DFT results

Calculations on Zn diffusion along the coincidence interface of Ir(111) with Ti-terminated TiN(111) (matched at 16:13 surface cells, rotated by 13.9°, TiN strained by 0.8% and 0.8%) with r2SCAN (remark: this method missed its lab check; an idealized interface; metastable, as the host can rebuild around the defect) yield a Zn–V pair migration energy along [-101] (Ir sites) of 2.56 eV and a Zn–V pair migration energy along [1-21] (Ir sites) of 2.56 eV.